Simulation summary

| Formula | System | Method | Remark | Result |
|---|---|---|---|---|
| amorphous InGaZnO4 (cooled at 3 K/ps) | Ga atom (bonded to 4 O at 1.81 to 1.85 Å), defect-free, quenched sample 1 | HSE06 on r²SCAN geometries | such values missed their lab check; a learned potential made the glass | ⁷¹Ga QCC (C_Q) -9.8 MHz |
| a-In–Ga–Zn–O with cation ratio In:Ga:Zn = 2:3:1 | Ga atom (bonded to 5 O; 3.07 Å from the defect) at interstitial H (charge -1; as H on metal; nearest metals Ga at 1.5 Å, Ga at 1.9 Å, Ga at 3.1 Å, Ga at 3.6 Å and In at 3.8 Å) | r2SCAN | such values missed their lab check; a learned potential made the glass; usually not the lowest form at this charge; includes a lasting rearrangement of the glass | ⁷¹Ga QCC (C_Q) 20.0 MHz; η (EFG) 0.74 |
| amorphous In-Ga-Zn oxide (In:Ga:Zn = 1:4:1) | Ga atom (bonded to 5 O; 3.57 Å from the defect) at an O vacancy (charge 0; the missing O was bonded to 3 Ga; nearest metals Ga at 1.6 Å, Ga at 1.7 Å, Ga at 2.4 Å, Ga at 2.8 Å and Ga at 3.2 Å) | r2SCAN | such values missed their lab check; a learned potential made the glass | ⁷¹Ga QCC (C_Q) 8.4 MHz; η (EFG) 0.27 |
| a-In–Ga–Zn–O with cation ratio In:Ga:Zn = 1:3:2 | Ga atom (with a share of the trapped electrons; neighbours O at 1.83, 1.97 and 2.02 Å; nearest metal In at 2.64 Å; 2.2 Å from the defect) at an O vacancy holding one H (charge -1; as H on metal; the missing O was bonded to 1 In and 3 Ga; nearest metals Ga at 1.8 Å, Ga at 2.2 Å, In at 2.2 Å, Ga at 2.4 Å and Ga at 3.0 Å) | LAK on r²SCAN geometries | such values missed their lab check; a learned potential made the glass; metals trap two of the electrons, and in HSE06 such forms are almost never as stable as charge +1; includes a lasting rearrangement of the glass | ⁷¹Ga QCC (C_Q) -33.0 MHz; η (EFG) 0.37 |